## L12 Cu3Al [Pm-3m]
r²SCAN results
DOS near EF (about ±0.2 eV): 0.285 states/eV per atom
average vF: 11.01 10⁵ m/s
Drude plasma energy ħω_p averaged over directions: 9.082 eV
orientation-averaged ρλ product: 6.942 10⁻¹⁶ Ω m²

## SrPdGa3 [I4mm], at the lattice parameters of SrPdAl3
r²SCAN results
DOS near EF (about ±0.2 eV): 0.395 states/eV per atom
Drude plasma energy ħω_p averaged over directions: 5.747 eV
intraband plasma energy for polarisation parallel to the basal plane: 5.981 eV
bare c-axis plasma frequency ωp,c: 5.247 eV
orientation-averaged ρλ product: 12.59 10⁻¹⁶ Ω m²
bulk resistivity × MFP, basal plane: 11.32 10⁻¹⁶ Ω m²

## CaLaPd2As2 [P-3m1]
OFR2 results
DOS near EF (about ±0.2 eV): 0.281 states/eV per atom

## AlZnSn [P63mc]
LDA results
DOS near EF (about ±0.2 eV): 0.329 states/eV per atom

## Sc2O [P4/nmm]
HSE03 results
DOS near EF (about ±0.2 eV): 0.583 states/eV per atom

## Sr2MgCu [P4mm], on the lattice of Sr2MgAg
r2SCAN+SOC results
DOS near EF (about ±0.2 eV): 0.572 states/eV per atom

## TiV2TaSi4 [Pmm2]
GGA-PBEsol results
DOS near EF (about ±0.2 eV): 0.509 states/eV per atom

## MgYScPt2 [I-4m2]
TM results
DOS near EF (about ±0.2 eV): 0.707 states/eV per atom

## Ca2AuCu [Amm2]
r²SCAN results
DOS near EF (about ±0.2 eV): 0.526 states/eV per atom
average vF: 5.324 10⁵ m/s
Drude plasma energy ħω_p averaged over directions: 4.744 eV
orientation-averaged ρλ product: 14.56 10⁻¹⁶ Ω m²

## LaYSb2B2N2 [P4mm]
revTPSS results
DOS near EF (about ±0.2 eV): 0.303 states/eV per atom

## Ti4Mn [I4/m], at the lattice parameters of Ti4Mo
GGA-PBEsol results
DOS near EF (about ±0.2 eV): 1.457 states/eV per atom

## Fe3Al2Ge [P-3m1], at the lattice parameters of Fe3Al2Si
r2SCAN+SOC results
DOS near EF (about ±0.2 eV): 0.760 states/eV per atom
largest atomic spin magnetic moment: 0.579 Bohr magnetons
largest magnitude of the atomic orbital moment μL: 0.026 Bohr magnetons

## B2PBi [R3m]
LDA results
DOS near EF (about ±0.2 eV): 0.046 states/eV per atom

## PdSi [P2_13]
LDA results
DOS near EF (about ±0.2 eV): 0.348 states/eV per atom

## AuCdCuZn [F-43m]
GGA-PBEsol results
DOS near EF (about ±0.2 eV): 0.247 states/eV per atom
average vF: 13.72 10⁵ m/s
Voigt–Reuss–Hill shear modulus: 20.92 GPa
Young's modulus (Voigt–Reuss–Hill average): 59.49 GPa
elastic modulus C11: 128.0 GPa
elastic modulus C12: 126.8 GPa

## SnSiGe2 [R3m], under biaxial strain of +3% in the (0001) plane, other dimensions fixed
r²SCAN results
DOS near EF (about ±0.2 eV): 0.040 states/eV per atom
E(ε) − E(0): 20.47 meV per atom
mean biaxial stress (tension positive): 4.242 GPa

## MgTiN2 [I4_1/amd]
LDA (VWN) results
DOS near EF (about ±0.2 eV): 0.029 states/eV per atom

## 1T-PdS2 [P-3m1]
LDA results
DOS near EF (about ±0.2 eV): 0.332 states/eV per atom
average vF: 3.985 10⁵ m/s

## InGa2AlN2As2 [Pm], on the lattice of InGa2AlN2P2
HISS results
DOS near EF (about ±0.2 eV): 0.053 states/eV per atom

## LaIrCu [P-6m2]
GGA-PBEsol results
DOS near EF (about ±0.2 eV): 0.729 states/eV per atom
average vF: 3.146 10⁵ m/s
Voigt–Reuss–Hill shear modulus: 23.84 GPa
Young's modulus (Voigt–Reuss–Hill average): 66.73 GPa
elastic modulus C11: 173.3 GPa
elastic modulus C12: 144.8 GPa

## MnIr2Al [Fm-3m], at the lattice parameters of MnCo2Al
LDA results
DOS near EF (about ±0.2 eV): 0.555 states/eV per atom
average vF: 2.668 10⁵ m/s
spin polarization near the Fermi level: 80.20 %
largest atomic spin magnetic moment: 2.921 Bohr magnetons

## AgScGa [P63/mmc]
r²SCAN results
DOS near EF (about ±0.2 eV): 0.606 states/eV per atom

## B2NSb [R3m]
r²SCAN results
DOS near EF (about ±0.2 eV): 0.129 states/eV per atom

## AlB2-type MgB2 [P6/mmm], [1-100]–[11-20] shear strain: +1.5%
WC results
DOS near EF (about ±0.2 eV): 0.236 states/eV per atom
average vF: 8.333 10⁵ m/s
E(ε) − E(0): 1.245 meV per atom
stress in shear: 2.727 GPa